First-principles data

CuScO3 (space group Pnma) | r2SCAN+U+rVV10 | maximum local moment m_max 0.90 Bohr magnetons | μ_0M_s 0.00 T | FM stabilisation energy against the most favourable competing order -226 meV per magnetic atom
silver chromium thiophosphate (space group P312) | r2SCAN | maximum local moment m_max 2.78 Bohr magnetons | μ_0M_s 0.17 T | FM stabilisation energy against the most favourable competing order 0.6 meV per magnetic atom
V3Ni2SiO (space group Fd-3m) | r2SCAN | maximum local moment m_max 1.00 Bohr magnetons | μ_0M_s 0.00 T | magnitude of the spin polarization at the Fermi level 0.00 % | FM stabilisation energy against the most favourable competing order -55 meV per magnetic atom
VCr (space group Fd-3m) | r2SCAN (remark: the magnetic order is undecided) | maximum local moment m_max 1.18 Bohr magnetons | μ_0M_s 0.00 T | magnitude of the spin polarization at the Fermi level 0.00 % | FM stabilisation energy against the most favourable competing order -3 meV per magnetic atom
MoSiO4 (space group Cc) | r2SCAN+U | maximum local moment m_max 1.13 Bohr magnetons | μ_0M_s 0.00 T | FM stabilisation energy against the most favourable competing order -4 meV per magnetic atom
B35 CoSn | r2SCAN | maximum local moment m_max 1.11 Bohr magnetons | μ_0M_s 0.00 T | magnitude of the spin polarization at the Fermi level 0.00 % | FM stabilisation energy against the most favourable competing order -27 meV per magnetic atom
Mg3W2Mo3N10 (space group Cmcm) | r2SCAN (remark: the magnetic order is undecided) | maximum local moment m_max 0.09 Bohr magnetons | μ_0M_s 0.05 T | magnitude of the spin polarization at the Fermi level 17 %
Ba2YbAl2O6 (space group R-3m) | r2SCAN (remark: the magnetic order is undecided) | maximum local moment m_max 0.18 Bohr magnetons | μ_0M_s 0.00 T | FM stabilisation energy against the most favourable competing order 2 meV per magnetic atom
Mn4FeS5 (space group C2/m) | r2SCAN | maximum local moment m_max 4.30 Bohr magnetons | μ_0M_s 0.00 T | magnitude of the spin polarization at the Fermi level 0.00 % | FM stabilisation energy against the most favourable competing order -191 meV per magnetic atom
NaNi4O5 (space group P-1) | r2SCAN | maximum local moment m_max 1.59 Bohr magnetons | μ_0M_s 0.00 T | magnitude of the spin polarization at the Fermi level 25 % | FM stabilisation energy against the most favourable competing order -64 meV per magnetic atom
Pb2FeOsO6 (space group I4mm) | HSE06 | maximum local moment m_max 3.82 Bohr magnetons | μ_0M_s 0.18 T | FM stabilisation energy against the most favourable competing order -135 meV per magnetic atom
MnAg3 (space group Pm-3m) | r2SCAN | maximum local moment m_max 4.41 Bohr magnetons | μ_0M_s 0.00 T | magnitude of the spin polarization at the Fermi level 0.00 % | FM stabilisation energy against the most favourable competing order -53 meV per magnetic atom